Relaxed structures from a DFT study of these cases:
- interstitial C in NiSi2 (Fm-3m)
- a neutral Ni vacancy in NiSi2 (Fm-3m)
- C trapped at a vacancy of Ni in NiSi2 (Fm-3m)
- a neutral Si vacancy in NiSi2 (Fm-3m)
- C trapped at a vacancy of Si in NiSi2 (Fm-3m)
- C migration by the interstitial mechanism in NiSi2 (Fm-3m)

They can include metastable forms, forms that only their symmetry keeps from distorting, and reference structures, such as a clean host or a free molecule. Many lattices were held, and may come from another functional. Learned potentials proposed many of the starting structures, and made any amorphous part.

A supercell (1 C, 64 Ni and 128 Si atoms), relaxed in r2SCAN:
193
Lattice="0 10.7692 10.7692 10.7692 0 10.7692 10.7692 10.7692 0" pbc="T T T"
Si 1.662 1.044 1.044
Si 4.025 4.019 1.333
Si 6.72 6.729 1.351
Si 9.412 9.433 1.357
C 1.402 2.286 2.288
Ni 2.674 5.387 2.746
Ni 8.07 5.38 2.689
Ni 5.361 8.052 2.699
Si 12.242 12.207 3.934
Si 4.025 1.333 4.019
Si 4.046 4.039 4.039
Si 6.721 4.032 4.032
Si 6.742 6.735 4.039
Si 9.429 6.726 4.032
Si 6.716 9.395 4.04
Si 9.442 9.442 4.024
Si 12.145 9.441 3.999
Si 1.226 4.129 4.129
Si 4.034 6.715 4.057
Si 9.343 12.108 4.078
Ni 10.819 10.815 5.319
Ni 2.674 2.746 5.387
Ni 8.07 2.689 5.381
Ni 5.414 5.394 5.394
Ni 2.695 8.075 5.394
Ni 8.107 8.085 5.377
Ni 5.393 10.76 5.386
Ni 16.144 10.778 5.389
Si 6.72 1.351 6.729
Si 6.741 4.039 6.735
Si 9.429 4.032 6.726
Si 4.034 4.057 6.715
Si 4.049 6.729 6.729
Si 6.766 6.729 6.729
Si 9.44 6.729 6.729
Si 12.127 6.724 6.725
Si 4.053 9.407 6.725
Si 6.753 9.417 6.72
Si 9.476 9.431 6.699
Si 12.12 9.442 6.703
Si 14.797 9.429 6.727
Si 6.74 12.097 6.733
Si 9.44 12.13 6.696
Si 12.117 12.142 6.712
Si 14.784 12.132 6.708
Si 12.094 14.848 6.739
Si 1.341 6.774 6.774
Si 9.391 14.83 6.763
Ni 8.125 10.76 8.044
Ni 5.425 13.456 8.047
Ni 5.361 2.699 8.052
Ni 2.695 5.394 8.075
Ni 8.106 5.377 8.085
Ni 5.41 8.067 8.067
Ni 10.794 8.068 8.069
Ni 16.135 8.085 8.085
Ni 2.705 10.749 8.059
Ni 13.458 10.777 8.069
Ni 18.829 10.78 8.086
Ni 10.762 13.475 8.069
Si 4.134 12.063 9.348
Si 9.412 1.357 9.433
Si 6.715 4.04 9.395
Si 9.441 4.024 9.442
Si 12.145 3.999 9.441
Si 4.053 6.725 9.407
Si 6.752 6.72 9.417
Si 9.475 6.698 9.432
Si 12.12 6.702 9.443
Si 14.797 6.727 9.429
Si 1.349 9.424 9.424
Si 4.057 9.406 9.406
Si 6.797 9.39 9.39
Si 9.449 9.41 9.41
Si 12.125 9.42 9.42
Si 14.789 9.428 9.429
Si 17.488 9.429 9.429
Si 6.772 12.104 9.388
Si 9.435 12.114 9.417
Si 12.112 12.121 9.411
Si 14.804 12.118 9.415
Si 17.47 12.124 9.41
Si 6.724 14.808 9.43
Si 9.415 14.815 9.427
Si 12.114 14.815 9.42
Si 14.807 14.812 9.415
Si 9.411 17.517 9.439
Si 12.111 17.504 9.419
Ni 2.839 13.416 10.603
Ni 2.705 8.059 10.749
Ni 5.466 10.72 10.72
Ni 18.795 13.472 10.734
Ni 10.819 5.318 10.816
Ni 5.393 5.386 10.76
Ni 16.144 5.389 10.778
Ni 8.125 8.043 10.76
Ni 13.458 8.069 10.778
Ni 18.83 8.086 10.78
Ni 10.777 10.767 10.767
Ni 16.147 10.771 10.772
Ni 21.51 10.769 10.768
Ni 8.075 13.457 10.764
Ni 13.462 13.465 10.763
Ni 10.764 16.16 10.766
Si 9.343 4.077 12.109
Si 6.74 6.732 12.097
Si 9.44 6.695 12.13
Si 12.117 6.712 12.142
Si 14.784 6.708 12.133
Si 4.135 9.348 12.063
Si 6.772 9.388 12.104
Si 9.434 9.417 12.114
Si 12.113 9.411 12.121
Si 14.804 9.414 12.118
Si 17.47 9.41 12.125
Si 4.132 12.061 12.061
Si 6.744 12.104 12.104
Si 9.43 12.112 12.112
Si 12.121 12.114 12.114
Si 14.807 12.116 12.117
Si 17.509 12.112 12.112
Si 20.145 12.148 12.148
Si 6.723 14.804 12.113
Si 9.421 14.807 12.114
Si 12.116 14.808 12.112
Si 14.816 14.806 12.109
Si 17.501 14.821 12.117
Si 9.413 17.505 12.116
Si 12.122 17.489 12.109
Si 14.824 17.494 12.11
Si 12.124 20.138 12.11
Si 12.242 3.932 12.208
Ni 2.839 10.602 13.416
Ni 5.425 8.047 13.457
Ni 10.761 8.069 13.475
Ni 18.795 10.734 13.472
Ni 8.075 10.764 13.457
Ni 13.463 10.762 13.465
Ni 5.38 13.452 13.452
Ni 10.771 13.46 13.46
Ni 16.166 13.461 13.462
Ni 13.472 16.155 13.456
Ni 18.791 16.204 13.483
Ni 10.768 18.839 13.454
Ni 21.199 13.612 13.612
Si 12.094 6.739 14.848
Si 9.391 6.763 14.83
Si 6.724 9.43 14.808
Si 9.416 9.427 14.815
Si 12.114 9.42 14.815
Si 14.807 9.415 14.812
Si 6.723 12.112 14.804
Si 9.421 12.114 14.807
Si 12.116 12.112 14.808
Si 14.816 12.109 14.806
Si 17.501 12.117 14.821
Si 9.423 14.805 14.805
Si 12.123 14.806 14.806
Si 14.809 14.808 14.808
Si 17.478 14.823 14.824
Si 12.119 17.503 14.804
Si 14.813 17.506 14.803
Si 17.486 17.517 14.834
Si 14.861 20.14 14.819
Si 20.079 14.929 14.93
Ni 10.775 16.148 16.148
Ni 13.462 18.844 16.148
Ni 10.764 10.766 16.16
Ni 13.472 13.456 16.156
Ni 18.791 13.482 16.205
Ni 16.137 16.169 16.17
Ni 18.819 18.875 16.176
Ni 21.48 16.257 16.258
Si 9.411 9.439 17.517
Si 12.111 9.419 17.504
Si 9.413 12.116 17.506
Si 12.122 12.109 17.489
Si 14.825 12.11 17.494
Si 12.119 14.804 17.503
Si 14.814 14.802 17.506
Si 17.486 14.834 17.517
Si 14.791 17.509 17.509
Si 17.482 17.514 17.514
Si 17.478 20.213 17.516
Si 20.15 17.56 17.56
Ni 10.768 13.454 18.839
Ni 13.463 16.148 18.845
Ni 18.819 16.176 18.875
Ni 21.524 18.879 18.879
Si 12.124 12.111 20.137
Si 14.861 14.819 20.141
Si 17.479 17.516 20.213
Si 20.17 20.21 20.21

A supercell (63 Ni and 128 Si atoms), relaxed in r2SCAN:
191
Lattice="0 10.7692 10.7692 10.7692 0 10.7692 10.7692 10.7692 0" pbc="T T T"
Ni 2.681 2.682 0
Ni 5.384 5.384 0
Ni 8.086 8.087 0
Si 1.276 1.277 1.277
Si 4.03 4.031 1.344
Si 6.737 6.738 1.344
Si 9.49 9.493 1.276
Ni 2.68 0 2.68
Ni 0 2.682 2.681
Ni 5.384 2.692 2.692
Ni 2.692 5.385 2.692
Ni 8.076 5.385 2.692
Ni 5.384 8.078 2.692
Ni 10.768 8.087 2.681
Ni 8.087 10.77 2.681
Si 4.03 1.344 4.03
Si 1.344 4.032 4.031
Si 4.037 4.038 4.038
Si 6.73 4.038 4.038
Si 4.038 6.731 4.039
Si 6.732 6.733 4.037
Si 9.423 6.738 4.031
Si 6.738 9.425 4.031
Si 9.424 9.425 4.033
Si 12.113 9.425 4.033
Si 9.425 12.114 4.033
Si 12.113 12.114 4.033
Ni 5.384 0 5.384
Ni 2.691 2.692 5.384
Ni 8.077 2.692 5.385
Ni -0.001 5.385 5.385
Ni 5.385 5.385 5.385
Ni 10.769 5.385 5.384
Ni 2.691 8.078 5.385
Ni 8.077 8.078 5.385
Ni 13.46 8.078 5.384
Ni 5.384 10.77 5.385
Ni 10.768 10.769 5.398
Ni 8.077 13.461 5.384
Si 6.738 1.344 6.738
Si 4.038 4.039 6.731
Si 6.732 4.038 6.732
Si 9.424 4.032 6.738
Si 1.343 6.738 6.738
Si 4.037 6.733 6.732
Si 6.73 6.732 6.731
Si 9.422 6.731 6.73
Si 12.116 6.73 6.73
Si 4.031 9.425 6.738
Si 6.73 9.423 6.73
Si 9.422 9.422 6.729
Si 12.117 9.423 6.729
Si 14.807 9.423 6.73
Si 6.73 12.117 6.73
Si 9.422 12.117 6.729
Si 12.115 12.116 6.729
Si 14.808 12.116 6.73
Si 9.422 14.808 6.73
Si 12.115 14.809 6.731
Ni 8.088 0 8.088
Ni 5.384 2.692 8.077
Ni 10.769 2.682 8.087
Ni 2.692 5.385 8.077
Ni 8.077 5.386 8.078
Ni 13.461 5.385 8.077
Ni -0.002 8.088 8.089
Ni 5.385 8.078 8.078
Ni 10.769 8.077 8.077
Ni 16.153 8.078 8.077
Ni 2.681 10.77 8.088
Ni 8.077 10.77 8.077
Ni 13.461 10.769 8.077
Ni 5.384 13.461 8.077
Ni 10.769 13.461 8.077
Ni 8.077 16.154 8.077
Si 6.737 4.032 9.424
Si 9.424 4.034 9.424
Si 12.114 4.034 9.424
Si 4.031 6.739 9.424
Si 6.73 6.731 9.423
Si 9.422 6.729 9.422
Si 12.117 6.729 9.422
Si 14.808 6.73 9.423
Si 4.033 9.425 9.425
Si 6.729 9.422 9.422
Si 9.422 9.423 9.422
Si 12.116 9.422 9.422
Si 14.809 9.423 9.422
Si 17.504 9.424 9.424
Si 4.033 12.114 9.425
Si 6.729 12.118 9.423
Si 9.422 12.117 9.422
Si 12.116 12.117 9.422
Si 14.809 12.116 9.421
Si 17.504 12.114 9.425
Si 6.73 14.808 9.423
Si 9.422 14.81 9.423
Si 12.115 14.81 9.421
Si 14.808 14.809 9.422
Si 9.424 17.505 9.425
Si 12.113 17.505 9.424
Si 9.49 1.278 9.492
Si 1.275 9.491 9.492
Ni 8.086 2.683 10.769
Ni 5.384 5.385 10.769
Ni 10.768 5.398 10.768
Ni 2.681 8.088 10.769
Ni 8.077 8.077 10.769
Ni 13.461 8.077 10.769
Ni 5.398 10.769 10.769
Ni 10.769 10.769 10.769
Ni 16.14 10.77 10.769
Ni 8.077 13.461 10.769
Ni 13.461 13.462 10.769
Ni 10.769 16.14 10.77
Si 20.261 12.05 12.046
Si 12.045 20.26 12.047
Si 9.424 4.034 12.114
Si 12.114 4.034 12.114
Si 6.73 6.73 12.116
Si 9.422 6.729 12.117
Si 12.115 6.729 12.116
Si 14.808 6.731 12.116
Si 4.033 9.425 12.113
Si 6.729 9.423 12.117
Si 9.422 9.422 12.116
Si 12.116 9.422 12.116
Si 14.809 9.421 12.115
Si 17.504 9.424 12.114
Si 4.033 12.114 12.114
Si 6.728 12.116 12.116
Si 9.421 12.117 12.116
Si 12.115 12.116 12.116
Si 14.808 12.117 12.116
Si 17.504 12.114 12.113
Si 6.73 14.808 12.116
Si 9.421 14.809 12.116
Si 12.116 14.809 12.116
Si 14.807 14.808 12.115
Si 17.506 14.801 12.114
Si 9.423 17.505 12.114
Si 12.113 17.505 12.114
Si 14.8 17.508 12.114
Ni 8.077 5.385 13.461
Ni 5.384 8.077 13.461
Ni 10.769 8.077 13.461
Ni 8.077 10.769 13.461
Ni 13.461 10.769 13.461
Ni 10.768 13.462 13.461
Ni 16.152 13.461 13.461
Ni 13.46 16.153 13.46
Si 9.422 6.73 14.808
Si 12.115 6.731 14.809
Si 6.73 9.423 14.808
Si 9.422 9.423 14.809
Si 12.115 9.421 14.809
Si 14.808 9.422 14.809
Si 6.73 12.116 14.808
Si 9.421 12.116 14.809
Si 12.116 12.116 14.808
Si 14.807 12.116 14.808
Si 17.507 12.114 14.8
Si 9.421 14.809 14.808
Si 12.115 14.808 14.808
Si 14.807 14.808 14.807
Si 17.5 14.806 14.806
Si 20.194 14.801 14.8
Si 12.113 17.508 14.8
Si 14.806 17.501 14.806
Si 17.5 17.5 14.807
Si 14.8 20.195 14.8
Ni 10.769 10.77 16.139
Ni 8.077 8.078 16.154
Ni 13.46 13.461 16.153
Ni 16.153 16.153 16.153
Si 9.424 9.425 17.505
Si 12.113 9.425 17.505
Si 9.424 12.114 17.505
Si 12.113 12.114 17.505
Si 14.8 12.115 17.507
Si 12.113 14.801 17.507
Si 14.806 14.806 17.501
Si 17.499 14.808 17.5
Si 14.807 17.5 17.5
Si 17.5 17.501 17.5
Si 20.193 17.508 17.508
Si 17.507 20.195 17.508
Si 14.8 14.801 20.194
Si 17.506 17.507 20.195
Si 12.046 12.048 20.262
Si 20.259 20.261 20.262

A supercell (1 C, 63 Ni and 128 Si atoms), relaxed in r2SCAN:
192
Lattice="0 10.7692 10.7692 10.7692 0 10.7692 10.7692 10.7692 0" pbc="T T T"
Ni 7.973 7.974 0.048
C 10.161 10.162 0.603
Si 1.409 1.41 1.228
Si 4.037 4.038 1.345
Si 6.664 6.665 1.39
Si 9.114 9.115 1.654
Ni 13.376 10.769 2.617
Ni 10.768 13.377 2.617
Ni 5.357 2.666 2.693
Ni 8.039 5.331 2.727
Ni 2.665 5.358 2.693
Ni 5.33 8.04 2.728
Ni 10.719 7.974 2.794
Ni 7.973 10.72 2.795
Si 4.001 1.319 4.023
Si 1.318 4.002 4.023
Si 4.021 4.021 4.045
Si 12.074 9.414 3.998
Si 9.413 12.075 3.998
Si 12.097 12.098 4.042
Si 6.698 3.996 4.069
Si 3.995 6.699 4.069
Si 6.705 6.705 4.063
Si 9.377 6.665 4.104
Si 6.664 9.378 4.104
Si 9.388 9.389 4.115
Ni 8.076 2.669 5.409
Ni 5.363 5.363 5.406
Ni 8.04 8.041 5.438
Ni 2.668 8.077 5.409
Ni 10.754 10.754 5.397
Ni 16.153 10.766 5.39
Ni 13.445 13.446 5.387
Ni 10.765 16.154 5.39
Si 6.726 4.023 6.748
Si 9.423 4.041 6.729
Si 4.022 6.727 6.748
Si 12.122 6.748 6.709
Si 4.04 9.424 6.729
Si 12.117 9.421 6.723
Si 14.808 9.425 6.73
Si 6.747 12.123 6.709
Si 9.42 12.118 6.723
Si 12.105 12.105 6.731
Si 14.804 12.11 6.737
Si 9.424 14.808 6.73
Si 12.109 14.805 6.737
Si 6.749 1.322 6.77
Si 4.019 4.02 6.752
Si 6.7 6.7 6.775
Si 9.421 6.706 6.75
Si 1.321 6.75 6.77
Si 6.705 9.421 6.75
Si 9.409 9.41 6.752
Ni 8.078 5.36 8.103
Ni 5.36 8.078 8.103
Ni 10.772 8.069 8.075
Ni 8.068 10.773 8.075
Ni 13.457 10.767 8.082
Ni 16.154 13.448 8.094
Ni 10.767 13.458 8.082
Ni 13.447 16.155 8.094
Ni 18.926 10.769 8.162
Ni 10.768 18.927 8.162
Si 9.545 1.415 9.358
Si 9.455 4.021 9.407
Si 12.155 4.077 9.382
Si 6.727 6.727 9.431
Si 9.424 6.729 9.427
Si 12.126 6.727 9.414
Si 14.828 6.748 9.416
Si 6.728 9.425 9.427
Si 9.422 9.423 9.423
Si 12.116 9.419 9.423
Si 14.816 9.421 9.422
Si 1.414 9.546 9.358
Si 4.021 9.456 9.407
Si 6.727 12.127 9.414
Si 9.418 12.117 9.423
Si 12.111 12.112 9.429
Si 14.808 12.107 9.432
Si 17.5 12.099 9.44
Si 4.076 12.155 9.382
Si 6.747 14.829 9.416
Si 9.42 14.816 9.422
Si 12.106 14.809 9.432
Si 14.804 14.805 9.429
Si 12.098 17.5 9.441
Si 6.749 4.003 9.45
Si 4.002 6.75 9.45
Si 17.54 9.414 9.463
Si 9.413 17.541 9.463
Ni 10.779 5.385 10.759
Ni 8.08 8.081 10.768
Ni 13.464 8.069 10.768
Ni 5.384 10.779 10.759
Ni 10.767 10.768 10.773
Ni 16.142 10.756 10.783
Ni 18.925 13.379 10.77
Ni 8.068 13.465 10.768
Ni 13.458 13.459 10.772
Ni 10.755 16.143 10.783
Ni 16.152 16.153 10.772
Ni 13.379 18.926 10.77
Si 20.287 11.883 12.02
Si 11.882 20.289 12.019
Si 9.437 4.023 12.103
Si 12.129 4.02 12.085
Si 6.733 6.734 12.114
Si 9.432 6.726 12.107
Si 12.111 6.727 12.114
Si 14.786 6.704 12.118
Si 4.022 9.437 12.103
Si 6.726 9.433 12.107
Si 9.422 9.422 12.118
Si 12.116 9.422 12.116
Si 14.788 9.41 12.128
Si 17.421 9.388 12.149
Si 4.02 12.13 12.085
Si 6.727 12.112 12.114
Si 9.421 12.116 12.116
Si 12.116 12.117 12.119
Si 14.816 12.117 12.117
Si 17.542 12.076 12.125
Si 6.703 14.787 12.118
Si 9.409 14.789 12.127
Si 12.116 14.817 12.117
Si 14.81 14.811 12.112
Si 17.548 14.781 12.092
Si 9.387 17.422 12.149
Si 12.076 17.543 12.125
Si 14.781 17.549 12.092
Ni 8.09 5.389 13.448
Ni 5.388 8.09 13.448
Ni 16.181 13.464 13.435
Ni 13.463 16.182 13.435
Ni 10.773 8.079 13.46
Ni 8.078 10.773 13.46
Ni 13.464 10.772 13.468
Ni 10.771 13.465 13.468
Si 9.424 6.733 14.806
Si 12.108 6.726 14.813
Si 6.732 9.425 14.806
Si 9.431 9.432 14.812
Si 12.113 9.424 14.811
Si 14.788 9.42 14.832
Si 6.726 12.109 14.813
Si 9.424 12.113 14.811
Si 12.125 12.126 14.809
Si 14.83 12.124 14.788
Si 17.478 12.123 14.828
Si 9.419 14.788 14.832
Si 12.123 14.831 14.788
Si 14.839 14.84 14.761
Si 17.517 14.813 14.789
Si 20.215 14.782 14.762
Si 12.122 17.479 14.827
Si 14.812 17.518 14.789
Si 17.521 17.521 14.786
Si 14.781 20.215 14.762
Ni 13.503 13.504 16.096
Ni 18.869 13.463 16.126
Ni 16.176 16.177 16.129
Ni 13.462 18.869 16.126
Ni 8.089 8.09 16.15
Ni 10.778 10.779 16.153
Ni 16.133 10.776 16.172
Ni 10.775 16.134 16.172
Si 9.436 9.437 17.516
Si 12.13 9.455 17.516
Si 9.454 12.131 17.516
Si 12.156 12.157 17.461
Si 14.833 12.172 17.472
Si 12.171 14.834 17.472
Si 14.836 14.836 17.47
Si 17.544 14.84 17.468
Si 14.839 17.544 17.468
Si 17.516 17.517 17.494
Si 20.214 17.549 17.528
Si 17.548 20.215 17.528
Ni 13.522 10.843 18.784
Ni 10.842 13.523 18.784
Ni 16.207 13.504 18.804
Ni 13.503 16.208 18.804
Ni 18.869 16.182 18.844
Ni 16.181 18.87 18.844
Si 14.833 14.834 20.137
Si 17.477 17.478 20.186
Si 12.034 12.035 20.272
Si 20.281 20.282 20.424
Ni 13.519 13.52 21.464
Ni 16.132 16.133 21.532

A supercell (1 C, 63 Ni and 128 Si atoms), relaxed in r2SCAN:
192
Lattice="0 10.7692 10.7692 10.7692 0 10.7692 10.7692 10.7692 0" pbc="T T T"
Ni 5.406 5.407 -0.001
Ni 8.079 8.08 0.005
C 10.584 10.585 1.094
Si 4.043 4.044 1.339
Si 6.737 6.738 1.343
Si 9.304 9.305 1.539
Ni 5.381 2.707 2.69
Ni 2.706 5.381 2.69
Ni 8.072 5.393 2.693
Ni 5.392 8.073 2.693
Ni 10.756 8.001 2.79
Ni 8 10.756 2.79
Si 4.038 1.377 4.046
Si 1.376 4.038 4.046
Si 4.035 4.036 4.035
Si 6.719 4.048 4.028
Si 4.048 6.719 4.028
Si 6.726 6.727 4.047
Si 12.136 12.137 3.972
Si 9.399 6.704 4.083
Si 6.704 9.4 4.083
Si 9.402 9.402 4.085
Si 12.127 9.428 4.064
Si 9.428 12.128 4.064
Ni 5.371 0.009 5.37
Ni 2.717 2.718 5.42
Ni 8.062 2.71 5.366
Ni 0.008 5.372 5.37
Ni 5.382 5.383 5.392
Ni 10.765 5.387 5.387
Ni 2.71 8.063 5.365
Ni 8.055 8.055 5.424
Ni 13.466 8.066 5.398
Ni 5.386 10.766 5.387
Ni 10.761 10.761 5.382
Si 6.688 1.372 6.685
Si 6.729 4.04 6.739
Si 9.403 4.068 6.702
Si 1.372 6.689 6.685
Si 4.039 6.729 6.739
Si 9.417 6.715 6.749
Si 12.113 6.732 6.729
Si 4.067 9.403 6.702
Si 6.715 9.418 6.749
Si 9.419 9.42 6.744
Si 12.111 9.422 6.733
Si 14.809 9.427 6.72
Si 6.731 12.113 6.73
Si 9.421 12.111 6.733
Si 12.117 12.118 6.694
Si 14.817 12.123 6.736
Si 9.427 14.81 6.72
Si 12.122 14.818 6.736
Si 4.05 4.05 6.762
Si 6.715 6.716 6.766
Ni 8.07 5.37 8.105
Ni 5.369 8.071 8.105
Ni 10.767 8.069 8.08
Ni 8.068 10.768 8.081
Ni 13.463 10.771 8.067
Ni 10.77 13.463 8.067
Ni 16.168 13.469 8.102
Ni 13.468 16.169 8.102
Si 9.264 1.501 9.22
Si 1.501 9.264 9.22
Si 9.443 4.039 9.435
Si 12.125 4.068 9.417
Si 6.724 6.725 9.438
Si 9.422 6.729 9.434
Si 12.118 6.726 9.423
Si 14.814 6.729 9.418
Si 4.038 9.444 9.436
Si 6.728 9.423 9.434
Si 9.418 9.419 9.426
Si 12.116 9.421 9.424
Si 14.805 9.418 9.417
Si 17.475 9.428 9.398
Si 4.067 12.126 9.417
Si 6.725 12.119 9.423
Si 9.42 12.117 9.424
Si 12.114 12.115 9.415
Si 14.806 12.116 9.424
Si 17.495 12.105 9.43
Si 6.729 14.815 9.418
Si 9.417 14.806 9.417
Si 12.115 14.806 9.424
Si 14.812 14.813 9.435
Si 9.428 17.476 9.399
Si 12.105 17.496 9.43
Si 6.746 4.023 9.469
Si 4.022 6.746 9.469
Ni 10.772 5.381 10.768
Ni 8.074 8.075 10.774
Ni 13.464 8.064 10.768
Ni 5.38 10.773 10.769
Ni 10.766 10.767 10.767
Ni 16.157 10.761 10.768
Ni 18.903 13.408 10.834
Ni 8.064 13.465 10.768
Ni 13.461 13.462 10.769
Ni 10.761 16.157 10.768
Ni 16.152 16.153 10.787
Ni 13.408 18.904 10.834
Si 12.126 3.928 12.118
Si 9.468 4.023 12.139
Si 6.73 6.73 12.12
Si 9.424 6.717 12.112
Si 12.122 6.688 12.115
Si 14.813 6.725 12.116
Si 6.717 9.424 12.112
Si 9.419 9.42 12.118
Si 12.115 9.411 12.112
Si 14.807 9.414 12.116
Si 17.494 9.433 12.125
Si 4.022 9.469 12.139
Si 3.927 12.127 12.118
Si 6.688 12.123 12.115
Si 9.41 12.116 12.112
Si 12.113 12.113 12.116
Si 14.816 12.114 12.115
Si 17.529 12.087 12.136
Si 6.724 14.814 12.116
Si 9.413 14.808 12.116
Si 12.114 14.816 12.115
Si 14.806 14.807 12.123
Si 17.524 14.789 12.115
Si 9.432 17.494 12.124
Si 12.087 17.529 12.136
Si 14.788 17.525 12.115
Si 20.312 12.094 12.337
Si 12.094 20.313 12.336
Ni 8.071 5.386 13.455
Ni 5.385 8.072 13.455
Ni 10.772 8.061 13.46
Ni 8.06 10.773 13.46
Ni 13.466 10.764 13.466
Ni 10.763 13.467 13.466
Ni 16.163 13.457 13.459
Ni 13.457 16.163 13.46
Ni 21.513 13.554 13.575
Ni 13.553 21.514 13.575
Si 9.426 6.713 14.798
Si 12.122 6.714 14.798
Si 6.713 9.427 14.799
Si 9.419 9.419 14.795
Si 12.117 9.413 14.803
Si 14.818 9.42 14.806
Si 6.713 12.123 14.798
Si 9.412 12.118 14.803
Si 12.117 12.118 14.806
Si 14.817 12.113 14.805
Si 17.481 12.126 14.839
Si 9.42 14.819 14.806
Si 12.112 14.818 14.805
Si 14.812 14.812 14.786
Si 17.506 14.806 14.802
Si 20.168 14.831 14.833
Si 12.125 17.481 14.839
Si 14.806 17.507 14.802
Si 17.491 17.492 14.785
Si 14.83 20.169 14.833
Ni 13.473 13.474 16.136
Ni 16.151 16.152 16.138
Ni 18.829 18.83 16.124
Ni 10.768 10.768 16.156
Ni 18.834 13.466 16.167
Si 20.175 17.461 17.446
Si 17.46 20.176 17.446
Si 9.404 9.405 17.454
Si 12.133 9.413 17.461
Si 9.412 12.134 17.461
Si 12.128 12.129 17.487
Si 14.841 12.137 17.467
Si 12.137 14.842 17.467
Si 14.812 14.813 17.495
Si 17.498 14.817 17.494
Si 14.816 17.499 17.494
Si 17.495 17.496 17.487
Ni 10.774 7.972 18.722
Ni 7.971 10.775 18.722
Ni 13.551 10.778 18.748
Ni 10.777 13.551 18.748
Ni 16.171 13.472 18.828
Ni 13.471 16.171 18.828
Ni 18.837 16.152 18.834
Ni 16.152 18.838 18.833
Si 20.025 20.025 19.963
Si 12.298 12.299 20.066
Si 14.852 14.853 20.164
Si 17.505 17.506 20.189
Si 10.77 10.771 20.867
Ni 13.554 13.554 21.471
